Ta₂MoO₈ (Cmm2), +0.8% (100) biaxial strain by SevenNet-l3i5 (machine-learned potential) => strain energy 1.823 meV/atom, direction-averaged in-plane stress σip (positive for tension) 2.458 GPa